Calculated properties

compound & space group & method & lowest zone-centre optic mode frequency (negative when imaginary) [cm-1] \\
\hline
orthorhombic CoNiB & Ima2 & PET-OMat-S (machine-learned potential) & 150.0 \\
monoclinic Cd2ZnCl6 & C2/m & PET-OMAD-S+D3(BJ) (machine-learned potential) & 31.52 \\
monoclinic WMoIn2As2 & C2/m & PET-OMat-S (machine-learned potential) & 57.14 \\
orthorhombic RuNi2Si6 & Immm & PET-OMat-S (machine-learned potential) & 109.5 \\